{"formula": "monoclinic Sc5S7", "sg": "C2/m, #12", "case": "(31-1) slab", "xc": "r²SCAN", "workfunction [eV]": 3.59}
{"formula": "trigonal Sc18Mo2SeO36", "sg": "P-3, #147", "xc": "r2SCANh", "calculated energy gap [eV]": 3.64}
{"formula": "rhombohedral CaNbN2", "sg": "R-3m, #166", "case": "(10-14) slab", "xc": "RPBE", "adsorption energy of intact NH3 (RPBE) [eV]": -0.38}
{"formula": "Ca5Ga2As6", "sg": "Pbam", "xc": "r²SCAN", "lowest antisite pair formation energy [eV]": 2.56}
{"formula": "orthorhombic Rb3Au7", "sg": "Cmmm, #65", "case": "(110) slab", "xc": "r²SCAN", "γ_surf [J/m²]": 0.41}
{"formula": "monoclinic Sc5GeSe5", "sg": "C2/m, #12", "case": "(010) slab", "xc": "RPBE", "adsorption energy of intact H2O (RPBE) [eV]": -0.52}
{"formula": "V4SiSe4S4", "sg": "F-43m", "xc": "r2SCAN+rVV10", "calculated energy gap [eV]": 0.25}
{"formula": "defect chalcopyrite mercury gallium telluride", "xc": "r2SCAN+rVV10", "V/N [Å³ per atom]": 31.8}